## La4O15SrTi4 (P-3c1)
DFT-r2SCAN results
ΔE_f: -3.6 eV per atom